First-principles data

L12 Pt3Ga (space group Pm-3m)
functional: LDA
bulk modulus: 266 GPa